DFT (PBEsol) run on SeZn₄Zr₃ in I4/mcm, no. 140, N incorporated on the Se sublattice, 1 in every 4 substituted finished: substitutional energy = 0.09 eV
DFT (PBEsol) run on Ca₂CuPd₂ in C2/m, no. 12, Ni incorporated on the Pd sublattice, 1 in every 12 substituted (remark: doubtful: it relaxed to a cell whose proportions differ from the given one's by over 8%) finished: substitutional energy = 1.07 eV
PET-OMat-S (machine-learned potential) run on CrPt₉Sc₂ in P4/mmm, no. 123, Ta incorporated on the Sc sublattice, 1 in every 4 substituted finished: substitutional energy = 1.03 eV
vdW-DF2 run on HgSeTeZn in P-4m2, no. 115, Li incorporated on the Zn sublattice (next to 4 Se), 1 in every 8 substituted (remark: doubtful: it includes the strain energy of another functional's geometry) finished: substitutional energy = -0.72 eV